Crystal & Space group & Case & Theory & Remark & Result \\
\hline
clean RuAl(110) surface & - & C atom (in C2H5S; bonded to 3 H and C) of reacted EtSH (split into C2H5S (on Ru) and H (on Ru)), surface concentration Γ = 1.00 nm⁻² & r2SCAN ΔSCF on r2SCAN+rVV10 geometries & its lab check passed, but had no case like this; other products may be lower & binding energy of the C 1s photoemission line (zero at the Fermi level, calibrated using one measured line) 284.78 eV \\
amorphous InGaZnO4 & - & O atom (neighbours Ga at 1.93 Å (which has 5 O), Zn at 2.15 Å (4 O), In at 2.23 Å (6 O), In at 2.23 Å (4 O); 2.47 Å from the defect) at an O vacancy (charge +2; the missing O was bonded to 1 In, 1 Ga and 1 Zn; nearest metals Ga at 2.1 Å, Zn at 2.1 Å, In at 2.5 Å, Ga at 3.0 Å and Zn at 3.4 Å) & HSE06 on r2SCAN geometries & such values missed their lab check; a learned potential made the glass & ¹⁷O C_Q 3.04 MHz; quadrupole asymmetry parameter η 0.38 \\
pseudomorphic W film on the bare Ti-terminated TiN(111) surface & - & - & DFT (PBEsol) & the same calculation in r2SCAN+rVV10 missed its lab check on wetting; the slab's magnetism may be an artefact & energy per atom to add ML 1, referenced to strain-free bulk metal (negative if wetting) 0.92 eV; incremental formation energy per atom of layer 2 vs. unstrained bulk metal 0.09 eV; incremental formation energy per atom of layer 3 vs. unstrained bulk metal 0.49 eV; Δγ for the first monolayer, bulk-metal reference 1.90 J/m²; per-atom atomization energy of the first adsorbed monolayer, to free atoms and the bare substrate 8.23 eV \\
a-SiO$_{2}$ with 4.1 surface OH sites per nm² & - & etch step (*O)Si(OH)3 + H2O(g) → *OH + Si(OH)4(g) (H2O breaking the last Si-O back bond, with a neighbouring group of the surface as the proton's relay; once the site has reacted with 2 H2O), initial d(Si-O) = 1.62, 1.63, 1.63, 1.63 Å at the reacting Si, 1.63 Å bond broken, cell area 1.45 nm² & transition-state theory on HSE06-D3(BJ)//r2SCAN+rVV10 & r2SCAN+rVV10 missed its lab check on barriers; one patch of a glass that a learned potential made; one site of one small amorphous model; the surface is metastable, as it has a lower form & log₁₀ of the barrier-crossing rate (s⁻¹ per free site) from the gas phase at 250 °C and 1 Torr -9.3; log₁₀ of the barrier-crossing rate (s⁻¹ per free site) from the gas phase at 600 °C and 1 Torr -5.4; log10 of the elementary-step rate constant in s⁻¹ from the adsorbed state at T = 25 °C -16.6; log10 of the elementary-step rate constant in s⁻¹ from the adsorbed state at T = 250 °C -4.8; log10 of the elementary-step rate constant in s⁻¹ from the adsorbed state at T = 600 °C 1.3 \\
c-BN & - & phosphorus-for-boron substitution, electrically neutral & PBEsol (partly with r2SCAN force constants) + T-matrix and Boltzmann transport & the same calculation in r2SCAN missed its lab check; from a small supercell, whose images affect the defect strongly & defect concentration giving Δκ$_{L}$/κ$_{L}$,0 = −10% at room temperature 4.4e+18 cm^-3; defect concentration giving Δκ$_{L}$/κ$_{L}$,0 = −50% at room temperature 6.3e+19 cm^-3 \\
amorphous oxide of In and Ga in the atomic ratio 1:1 & - & O atom (bonded to 2 In and 1 Ga; 3.28 Å from the defect) at an O vacancy holding one H (charge -1; as H on metal; the missing O was bonded to 2 In and 1 Ga; nearest metals In at 1.8 Å, In at 2.1 Å, Ga at 2.1 Å, In at 3.7 Å and Ga at 3.7 Å) & DFT (r2SCAN) & such values missed their lab check; a learned potential made the glass; metals trap two of the electrons, and in HSE06 such forms are almost never as stable as charge +1 & ¹⁷O C_Q 5.10 MHz; quadrupole asymmetry parameter η 0.24 \\
bare Cu(111) slab & - & bis(cyclopentadienyl)ruthenium adsorbed on a full inhibitor layer of 3-hexyne (bound by hexyne → C6H9* + ½ H2; 2.7 per nm²), less one molecule per cell,, in-plane cell area 1.48 nm², pressure of the gas 10 Pa & transition-state theory on r2SCAN+rVV10 & not checked against measurements; with estimated vibrations & log10 of the equilibrium fractional coverage by the intact molecule at 250 °C, ignoring reactions -4.6 \\
cleavage of chlorine from surface-bound AlCl₄, with AlCl₃ and Cl both staying adsorbed, on Al₃Ta(110) terminated by aluminum & - & - & RPBE//rev-vdW-DF2 & - & E$_{a}$ from the adsorbed reactant 0.03 eV \\
adsorbate-free α-Al$_{2}$O$_{3}$(0001) & - & reaction Al(CH3COO)2* + CH3COOH(g) → Al(CH3COO)3* + H* (on O) at a top Al atom (originally bonded to 3 O), 1.37 nm^2 surface supercell & rev-vdW-DF2//r2SCAN+rVV10 & not checked against measurements; a state may be metastable & reaction energy of the ligand's uptake -2.30 eV \\
amorphous InGaZnO_x (In/Ga/Zn molar ratio 1/3/2) & - & O atom (bonded to 2 Ga and 1 Zn; to 1 In and 2 Ga without the defect; 3.53 Å from the defect) at interstitial H (charge -1; as a hydroxyl; nearest metals Ga at 2.4 Å, Zn at 2.6 Å, In at 3.0 Å, Ga at 3.1 Å and Zn at 3.3 Å) & DFT (r2SCAN) & such values missed their lab check; a learned potential made the glass; metals trap two of the electrons, and in HSE06 such forms are almost never as stable as charge +1; includes a lasting rearrangement of the glass & ¹⁷O C_Q 5.69 MHz; quadrupole asymmetry parameter η 0.73 \\
nickel-doped penta-PdSe$_{2}$ monolayer, nickel on the palladium site, free-standing & - & - & hybrid DFT (HSE06) & such sites, shapes and spins missed their lab check & total spin magnetisation (q = 0) 0.0 μB; d(Ni–Se) to the nearest neighbour at q = 0 2.33 Å; Bader charge of Ni for the defect in charge state 0 0.42 e; total spin magnetisation (q = -1) 1 μB; d(Ni–Se) to the nearest neighbour at q = -1 2.41 Å; Bader charge of Ni for the defect in charge state -1 0.42 e \\
Si(100)-(2×1) passivated with one H per dimer atom, in which 5.1 H/nm² have been swapped for Cl & - & 1.18 nm^2 surface supercell & r2SCAN+rVV10 & from a provisional projection & mean ICOHP per Cl–Si bond, added Cl with 1 Si neighbours -7.16 eV; mean ICOBI per Cl–Si bond, added Cl with 1 Si neighbours 0.90 \\
the reaction cyclo[CH(SiH2)CHCHCHCH]* → cyclo[CH(SiH)CHCHCHCH]* + H* on Si-terminated MnP-type RhSi(011) (axes b < a < c) & - & - & harmonic transition-state theory on r2SCAN+rVV10//rev-vdW-DF2 & the same calculation in rev-vdW-DF2 missed its lab check on barriers & log10 of the forward rate constant in s⁻¹ at 200 °C 7.6; log10 of the forward rate constant in s⁻¹ at 300 °C 8.7; log10 of the forward rate constant in s⁻¹ at 400 °C 9.4; log₁₀(k_−1/s⁻¹), reverse step, per site with θ = 1 for each reacting adsorbate, T = 300 °C 9.7 \\
YAl3N4 & Cm & Mn on Y's site, an ordered alloy & hybrid DFT (HSE06) & - & Mn–N nearest-neighbour bond length for charge +2 1.75 Å; magnitude of the Mn displacement from its lattice site for defect charge +2 0.02 Å; Mn–N nearest-neighbour bond length for charge +1 1.84 Å; magnitude of the Mn displacement from its lattice site for defect charge +1 0.02 Å; Mn–N nearest-neighbour bond length for charge 0 1.88 Å; magnitude of the Mn displacement from its lattice site for defect charge 0 0.04 Å \\
SnS-type SnSe monolayer & - & at +4% strain along the armchair axis with the other axis held, in a form with the cell's two metals shifted opposite ways, on the polar form's lattice & DFT (r2SCAN) & not checked against measurements & energy referenced to the polar state 111.35 meV per 4-atom cell \\
the gas-phase reaction [Zn(NH2)2]2 → 2 Zn(NH2)2 & - & - & CCSD(T)//PBE0-D3(BJ) & not checked against measurements & dissociation enthalpy at 298 K 151.0 kJ/mol \\